First-principles data

Task: estimate the r²SCAN+U result for Cu$_{7}$BiO$_{12}$ (Im-3, no. 204).
Answer: shear modulus 95 GPa and Young's modulus 245 GPa

Q: What does r²SCAN+U give for W$_{2}$V$_{2}$BiTbO$_{12}$ (Pc, no. 7)?
A: The shear modulus is 86 GPa and the Young's modulus is 215 GPa.

Task: estimate the r²SCAN+rVV10 result for SnZnAs$_{2}$ (P-42c, no. 112).
Answer: shear modulus 36 GPa and Young's modulus 91 GPa
When SnZnAs2 (I-42d) is measured, the Young's modulus is 98 GPa.

Task: estimate the DFT (PBEsol) result for Th3PaC4 (I4/mmm).
Answer: shear modulus 73 GPa and Young's modulus 188 GPa

Q: What does DFT (r2SCAN) give for BaMo2O7 (Pa-3)?
A: The shear modulus is 6 GPa and the Young's modulus is 16 GPa.

Task: estimate the r²SCAN+rVV10 result for CsRb2TaTe4 (Pnma).
Answer: shear modulus 8 GPa and Young's modulus 19 GPa

Task: estimate the DFT (r2SCAN) result for Sc$_{2}$CS (R-3m, no. 166).
Answer: shear modulus 98 GPa and Young's modulus 236 GPa

Q: What does DFT (r2SCAN) give for Rh$_{5}$Ga$_{3}$O$_{12}$ (C2/c, no. 15)?
A: The shear modulus is 69 GPa and the Young's modulus is 186 GPa.

Task: estimate the DFT (r2SCAN) result for TlBO$_{2}$ (P4$_{1}$, no. 76).
Answer: shear modulus 14 GPa and Young's modulus 34 GPa

Q: What does DFT (r2SCAN) give for wurtzite-stannite CdCu$_{2}$SiS$_{4}$?
A: The shear modulus is 31 GPa and the Young's modulus is 82 GPa.

Q: What does r²SCAN+rVV10 give for PtBa$_{4}$Te (R-3m, no. 166)?
A: The shear modulus is 7 GPa and the Young's modulus is 18 GPa.

Task: estimate the DFT (r2SCAN) result for TaTiCaLiO$_{6}$ (P2$_{1}$, no. 4).
Answer: shear modulus 82 GPa and Young's modulus 207 GPa

Q: What does r²SCAN+rVV10 give for GaSb$_{3}$O$_{6}$ (P2$_{1}$/c, no. 14)?
A: The shear modulus is 29 GPa and the Young's modulus is 66 GPa.

Q: What does DFT (r2SCAN) give for Zn$_{2}$Cu$_{3}$Mg (P4/mmm, no. 123)?
A: The shear modulus is 45.6 GPa and the Young's modulus is 120 GPa.

Task: estimate the DFT (r2SCAN) result for ordered CuSiAs₁.₅P₀.₅ (Pmn2₁, orthorhombic).
Answer: shear modulus 29 GPa and Young's modulus 79 GPa

Task: estimate the DFT (r2SCAN) result for InBaLiTe$_{2}$ (R3m, no. 160).
Answer: shear modulus 9 GPa and Young's modulus 23 GPa

Task: estimate the r²SCAN+rVV10 result for Hf$_{3}$LiS$_{6}$ (P-3m1, no. 164).
Answer: shear modulus 31 GPa and Young's modulus 76 GPa

Task: estimate the r²SCAN+U result for NiSiO$_{4}$ (P-3m1, no. 164).
Answer: shear modulus 34 GPa and Young's modulus 86 GPa

Q: What does r²SCAN+U give for Mo$_{2}$Al$_{2}$BiSmO$_{12}$ (P2$_{1}$, no. 4)?
A: The shear modulus is 97 GPa and the Young's modulus is 243 GPa.

Q: What does DFT (r2SCAN) give for B2 CuPd (Pm-3m, no. 221)?
A: The shear modulus is 50 GPa and the Young's modulus is 137 GPa.

Task: estimate the DFT (r2SCAN) result for Ru2B3 (P63/mmc).
Answer: shear modulus 190 GPa and Young's modulus 475 GPa

Task: estimate the r²SCAN+U result for AlFeBP$_{3}$O$_{12}$ (P6$_{3}$, no. 173).
Answer: shear modulus 54 GPa and Young's modulus 134 GPa

Q: What does DFT (r2SCAN) give for ordered Ga$_{0.2}$Al$_{0.8}$As (I-4, no. 82)?
A: The shear modulus is 45 GPa and the Young's modulus is 113 GPa.

Q: What does DFT (r2SCAN) give for GaPd$_{2}$NiTe$_{2}$ (P6$_{3}$/mmc, no. 194)?
A: The shear modulus is 19 GPa and the Young's modulus is 49 GPa.

Task: estimate the DFT (r2SCAN) result for ScV$_{2}$MoC$_{3}$H (R3m, no. 160).
Answer: shear modulus 145 GPa and Young's modulus 365 GPa

Task: estimate the DFT (r2SCAN) result for LaCaO$_{2}$ (R-3m, no. 166).
Answer: shear modulus 69 GPa and Young's modulus 174 GPa

Q: What does DFT (r2SCAN) give for Hf$_{2}$PbBaGe$_{3}$O$_{12}$ (P2$_{1}$2$_{1}$2$_{1}$, no. 19)?
A: The shear modulus is 39 GPa and the Young's modulus is 93 GPa.

Q: What does DFT (r2SCAN) give for SnAlScBeO$_{6}$ (Pna2$_{1}$, no. 33)?
A: The shear modulus is 80.2 GPa and the Young's modulus is 208 GPa.

Q: What does r²SCAN+U give for alpha-FeBiO$_{3}$?
A: The shear modulus is 45 GPa and the Young's modulus is 119 GPa.

Task: estimate the r²SCAN+rVV10 result for InSb$_{3}$Te$_{6}$ (P2$_{1}$/m, no. 11).
Answer: shear modulus 8 GPa and Young's modulus 21 GPa

Task: estimate the DFT (r2SCAN) result for tungsten-bronze-type K$_{0.6}$Li$_{0.4}$NbO$_{3}$.
Answer: shear modulus 67 GPa and Young's modulus 168 GPa

Q: What does r²SCAN+rVV10 give for Mg3Si2Te6 (R-3)?
A: The shear modulus is 23 GPa and the Young's modulus is 56 GPa.